DFT results

With BLYP, we obtain for TaCaNO2 (I4/mcm) a directional harmonic mean hole mass ⟨1/m_h*⟩⁻¹ of 0.407 m_e.